## Ca4SiGe (P4/mmm), (101) surface, 4.1 Å film
SevenNet-0+D3(BJ) (machine-learned potential) results
surface formation energy: 0.61 J/m^2

## orthorhombic TiGeSi(100) slab (No. 43), film 7.3 angstroms in thickness
PET-OMat-S (machine-learned potential) results
surface formation energy: 1.69 J/m^2

## hexagonal tungsten mononitride (WN) (No. 186), (101̄0)-oriented surface, film 5.0 angstroms in thickness
LDA results
surface formation energy: 1.60 J/m^2

## rock-salt niobium carbide(110) slab (No. 225), film 12.6 angstroms in thickness
MEAM (force field) results
surface formation energy: 2.65 J/m^2
experiment: NbC (Fm-3m): mean surface energy = 2.35 J/m²

## PtCu2Al2 (C2/m), (001) surface, 13.4 Å film
r²SCAN results
surface formation energy: 1.63 J/m^2

## tetragonal silica (SiO₂) (No. 82), (110)-oriented surface, film 12.5 angstroms in thickness
PBE results
surface formation energy: 1.58 J/m^2
experiment: SiO2 (amorphous): mean surface energy = 0.259 J/m² (296 K, heat of solution)

## orthorhombic TiVSi₄(110) slab (No. 22), film 4.0 angstroms in thickness
PBE results
remark: doubtful: it includes the strain energy of another functional's geometry
surface formation energy: 1.81 J/m^2

## KNaAu2 (P4/mmm), (110) surface, 8.0 Å film
RPBE results
surface formation energy: 0.26 J/m^2